DFT-r2SCAN run on NbO₈Ta₂ in P-1, no. 2 finished: volume change on Li uptake down to 0.05 V = 67 %